wurtzite GaN, F_N–B_Ga, charge +1, spin 1/2, about C1 symmetry, nucleus: Ga with 3 N at 1.91 to 1.92 Å and 1 F at 1.97 Å, 3.33 Å from the atom with the most spin by DD-PBE0 on HSE06 geometries (remark: this charge is never the stable one) => ⁶⁹Ga nuclear quadrupole coupling eQV_zz/h 59.6 MHz, atomic spin population (Voronoi partitioning) 0.046 electrons